MACE-MPA-0 (machine-learned potential) predicts that L10 CoPt (No. 123) has a formation enthalpy of -0.09 eV atom⁻¹.